r2SCAN+rVV10 predicts that a surface Si atom (bonded to 4 Ti, and to Si of the adsorbate; 0.1 Å above the adsorbate-free surface's top heavy atom) beside reacted SiHMe3 (split into C3H9Si (on Si and Ti) and H (on Si and Ti)) on clean (001) face of TiSi2 in the C54 structure (adsorbed at a surface density of 0.64 × 10¹⁴ per cm²) (remark: the thin slab distorts; the surface is metastable, as it has a lower form; other products may be lower) has a smallest bond length d(Si–Ti) of 2.60 angstrom, a longest Si–Ti bond length of 2.82 angstrom and a length of the Si–Si bond to the adsorbate of 2.38 angstrom.